tetragonal BeCdHg6Se8 (No. 111), neutral selenium-site vacancy (next to 1 Be), supercell size: 32 atoms, reference: pure elements
functional: DFT (LDA)
remark: doubtful: it includes the strain energy of another functional's geometry
defect formation energy: 1.87 eV

tetragonal Pt5Cu (No. 123), neutral carbon interstitial defect, 24-atom supercell, Pt-rich conditions
functional: DFT-HSE06
remark: doubtful: it includes the strain energy of another functional's geometry
defect formation energy: 1.59 eV

tetragonal YSc2Pt9 (No. 123), neutral scandium-site vacancy, supercell size: 24 atoms, reference: pure elements
functional: DFT-PBEsol
defect formation energy: 5.64 eV

monoclinic Rb2Po3 (No. 9), neutral rubidium-site vacancy (site 2 of 2), 30-atom supercell, Rb-rich conditions
functional: PET-MAD-S 1.6+D3(BJ) (machine-learned potential)
defect formation energy: 2.62 eV

monoclinic SrS2 (No. 15), neutral sulfur-site vacancy, 24-atom supercell, Sr-rich conditions
functional: DFT-PBEsol
defect formation energy: -1.35 eV

monoclinic NiCu7 (No. 10), neutral nickel-site vacancy, 32-atom supercell, Ni-rich conditions
functional: N12
remark: doubtful: it includes the strain energy of another functional's geometry
defect formation energy: 1.49 eV

Li3NbO4 (Pmn21), neutral O interstitial, 32-atom cell, from the pure elements
functional: DFT-HSE06
defect formation energy: 1.28 eV

orthorhombic B3N2P (No. 21), neutral nitrogen-site vacancy (site 3 of 3), supercell size: 24 atoms, reference: pure elements
functional: r²SCAN+D4
defect formation energy: 4.58 eV

tetragonal SrAgO2 (No. 123), neutral oxygen-site vacancy, supercell size: 32 atoms, reference: pure elements
functional: MACE-MPA-0 (machine-learned potential)
defect formation energy: 1.65 eV

triclinic InAl5As6 (No. 1), neutral aluminum-site vacancy (site 3 of 3), supercell size: 36 atoms, reference: pure elements
functional: r²SCAN+D3(BJ)
remark: doubtful: it includes the strain energy of another functional's geometry
defect formation energy: 4.72 eV

tetragonal Ga4AlP4As (No. 119), neutral aluminum-on-phosphorus antisite defect (next to 2 Al and 2 Ga), supercell size: 50 atoms, reference: pure elements
functional: MACE-MPA-0 (machine-learned potential)
defect formation energy: 2.43 eV

tetragonal HfZr3CN3 (No. 99), neutral zirconium-site vacancy (next to 4 C and 2 N), supercell size: 32 atoms, reference: pure elements
functional: DFT-HSE06
remark: doubtful: it includes the strain energy of another functional's geometry
defect formation energy: 5.78 eV

rhombohedral YSc5InN7 (No. 160), neutral nitrogen-site vacancy (site 2 of 7), supercell size: 42 atoms, reference: pure elements
functional: r²SCAN+rVV10
defect formation energy: 4.24 eV

triclinic Ni12P5 (No. 2), neutral nickel-site vacancy (12-fold site), 34-atom supercell, P-rich conditions
functional: BEEF-vdW
remark: doubtful: it includes the strain energy of another functional's geometry
defect formation energy: -0.17 eV

tetragonal RuRh2Al3 (No. 123), neutral hydrogen interstitial defect, supercell size: 24 atoms, reference: pure elements
functional: PET-OMAD-S (machine-learned potential)
defect formation energy: 0.40 eV

trigonal Ti3Ta4NbC4 (No. 156), neutral titanium-on-tantalum antisite defect (site 3 of 4), supercell size: 48 atoms, reference: pure elements
functional: PET-OMAD-S (machine-learned potential)
defect formation energy: -0.17 eV